First-principles data

LC-ωPBE-D3(BJ)/SMD//B3LYP-D4 with no outer waters gives the aqueous ligand exchange reaction [Hf(OH)6]²⁻ + C2H5NO2 → [Hf(C2H4NO2)(OH)5]²⁻ + H2O (ligand, in any protonation state: glycinate) (remark: not checked against measurements, and ωB97M-V/SMD's mean absolute error on binding constants is 8.1 log units) a log K value for the reaction at 25 °C of 4.1.
ωB97M-V/SMD//B3LYP-D4 with 12 explicit outer waters predicts that the ligand-exchange equilibrium [Ge(OH)4] + C3H6O3 ⇌ [Ge(C3H4O3)(OH)2(H2O)] + H2O in water (ligand, in any protonation state: L-lactate) (remark: not checked against measurements, and ωB97M-V/SMD's mean absolute error on binding constants is 1.8 log units) has a log K value for the reaction at 25 °C of 5.3 and a standard Gibbs free energy change for the reaction at 25 °C of -30.2 kJ/mol.
r2SCAN-D4/SMD//B3LYP-D4 with no outer waters gives the aqueous equilibrium [VO2(OH)2]⁻ + H2O2 ⇌ [VO(O2)(OH)2]⁻ + H2O (ligand, in any protonation state: peroxide) (remark: not checked against measurements, and ωB97M-V/SMD's mean absolute error on binding constants is 8.1 log units) a log K value for the reaction at 25 °C of 6.9.
ωB97M-V/SMD//B3LYP-D4 with 12 explicit outer waters gives the aqueous-phase conversion of [Ta(O2)2(OH)2(H2O)]⁻ to [Ta(O2)3(H2O)2]⁻ by H2O2 with release of H2O (ligand, in any protonation state: peroxide) (remark: not checked against measurements, and ωB97M-V/SMD's mean absolute error on binding constants is 1.8 log units) a log K value for the reaction at 25 °C of 3.2 and a standard Gibbs free energy change for the reaction at 25 °C of -18.2 kJ/mol.
ωB97M-V/SMD//B3LYP-D4 with no outer waters predicts that the aqueous equilibrium [VO(OH)3] + H3PO4 + H2O ⇌ [VO2(H2PO4)(H2O)3] (ligand, in any protonation state: phosphate) (remark: not checked against measurements, and ωB97M-V/SMD's mean absolute error on binding constants is 8.1 log units) has a log K value for the reaction at 25 °C of -3.5 and a standard Gibbs free energy change for the reaction at 25 °C of 20.1 kJ/mol.
LC-ωPBE-D3(BJ)/SMD//B3LYP-D4 with no outer waters predicts that the aqueous equilibrium [Ti(OH)4(H2O)2] + C6H6O2 ⇌ [Ti(C6H4O2)(OH)2(H2O)2] + 2 H2O (ligand, in any protonation state: catecholate) (remark: not checked against measurements, and ωB97M-V/SMD's mean absolute error on binding constants is 8.1 log units) has a log K value for the reaction at 25 °C of 7.0.
ωB97M-V/SMD//B3LYP-D4 with no outer waters and a literature proton hydration energy predicts that the aqueous equilibrium [MoO2(OH)2(H2O)] + Cl⁻ + H⁺ ⇌ [MoO2Cl(OH)(H2O)2] (remark: not checked against measurements, and ωB97M-V/SMD's mean absolute error on binding constants is 8.1 log units) has a log K value for the reaction at 25 °C of 2.8 and a standard Gibbs free energy change for the reaction at 25 °C of -15.9 kJ/mol.
ωB97M-V/SMD//B3LYP-D4 with no outer waters gives the aqueous equilibrium [Ge(OH)4] + H3PO4 ⇌ [Ge(H2PO4)(OH)3(H2O)] (ligand, in any protonation state: phosphate) (remark: not checked against measurements, and ωB97M-V/SMD's mean absolute error on binding constants is 8.1 log units) a log K value for the reaction at 25 °C of -1.5 and a standard Gibbs free energy change for the reaction at 25 °C of 8.6 kJ/mol.
ωB97M-V/C-PCM//B3LYP-D4 with no outer waters gives the ligand-exchange equilibrium [Ti(H3SiO4)(OH)3(H2O)2] + H4SiO4 ⇌ [TiO(H3SiO4)2(H2O)3] + H2O in water (ligand, in any protonation state: silicate) (remark: not checked against measurements, and ωB97M-V/SMD's mean absolute error on binding constants is 8.1 log units) a log K value for the reaction at 25 °C of -0.7.
ωB97M-V/SMD//B3LYP-D4 with no outer waters gives the aqueous-phase conversion of [VO2F(OH)]⁻ to [VO2F2]⁻ by HF with release of H2O (remark: not checked against measurements, and ωB97M-V/SMD's mean absolute error on binding constants is 8.1 log units) a log K value for the reaction at 25 °C of 6.5 and a standard Gibbs free energy change for the reaction at 25 °C of -37.3 kJ/mol.
LC-ωPBE-D3(BJ)/SMD//B3LYP-D4 with no outer waters predicts that the aqueous equilibrium [MoO2F(OH)(H2O)2] + HF ⇌ [MoO2F2(H2O)2] + H2O (remark: not checked against measurements, and ωB97M-V/SMD's mean absolute error on binding constants is 8.1 log units) has a log K value for the reaction at 25 °C of 6.0.
PBE0-D3(BJ)/SMD//B3LYP-D4 with no outer waters gives TaO(OH)3(H2O)2 + C3H4O4 = Ta(C3H2O4)(OH)3(H2O) + 2 H2O (aqueous) (ligand, in any protonation state: malonate) (remark: not checked against measurements, and ωB97M-V/SMD's mean absolute error on binding constants is 8.1 log units) a log K value for the reaction at 25 °C of 9.4.